First-principles data

At the DD-RSH-CAM level, Si at the Hf position in ordered Hf0.5Zr0.5O2 [P-1] (ordered phase of the alloy) (remark: a charge may not be stable) shows a trap level Et − Ev (0/-) of 5.44 eV, a trap depth Ec − Et (0/-) of 1.08 eV, a trap level Et − Ev (-/2-) of 5.63 eV and a trap depth Ec − Et (-/2-) of 0.88 eV.
According to HSE06 + a hydrogenic model with r²SCAN's band mass, Y on Sr's site in cubic SrTiO3 [Pm-3m] (remark: the host's gap is unsure; this method missed its lab check) has a trap level Et − Ev (+/0) of 3.33 eV and a trap depth Ec − Et (+/0) of 0.00 eV.
According to rev-vdW-DF2, palladium-doped penta-PdS2 monolayer, palladium on the sulfur site, free-standing (remark: such values missed their lab check) has a trap level Et − Ev (0/-) of 1.57 eV, a trap depth Ec − Et (0/-) of -0.27 eV and a defect level ε(0/-1) with respect to the vacuum level of -4.21 eV.
According to r²SCAN with HSE06 band edges, Co at the Al position in CuAu-I Ga0.5Al0.5As (ordered phase of the alloy) (remark: less sure for a partly filled d or f shell; this method missed its lab check) has a trap level Et − Ev (0/-) of 0.26 eV and a trap depth Ec − Et (0/-) of 1.58 eV.
According to DD-RSH-CAM, B at the Ti position in anatase titanium(IV) oxide (remark: this method missed its lab check) has a trap level Et − Ev (3+/2+) of 1.36 eV and a trap depth Ec − Et (3+/2+) of 3.30 eV.
At the r²SCAN with HSE06 band edges + a hydrogenic model with r²SCAN's band mass level, an interstitial Na atom in ordered In0.125Al0.875N [Cm] (ordered phase of the alloy) (remark: a lower state may be missing; the host's gap may be too narrow) shows a trap level Et − Ev (+/0) of 4.48 eV and a trap depth Ec − Et (+/0) of 0.05 eV.
At the HSE06 level, Ti_Mo + H adatom pair in a suspended 2H-MoSe2 monolayer (remark: depends on the cell's size; the same atoms are lower as another defect; such values missed their lab check) shows a trap level Et − Ev (+/0) of -0.08 eV, a trap depth Ec − Et (+/0) of 2.05 eV and a defect level ε(+1/0) with respect to the vacuum level of -5.80 eV.
According to HSE06 on r²SCAN geometries, molybdenum interstitial in amorphous Zr2Al2O7 (mean of per-cell minimum-energy sites) (remark: not checked against measurements; a learned potential made the glass) has a trap level Et − Ev (6+/5+) of 0.99 eV, a trap level Et − Ev (5+/4+) of 1.59 eV, a trap level Et − Ev (4+/3+) of 2.46 eV and a trap level Et − Ev (3+/2+) of 3.75 eV.